Q: What does PBEsol on HSE06 geometries give for Hf on Al's site next to Hf on Al's site in wurtzite AlN in P63mc (charge -1, spin 1/2, about Cs symmetry, nucleus: Al with 4 N at 1.86 to 1.90 Å, 3.3 Å from the atom with the most spin, mean of 2 alike)?
A: The quadrupole coupling constant C_Q(²⁷Al) is 2.11 MHz and the integrated spin magnetization in the atom's Voronoi volume is 0.008 electrons.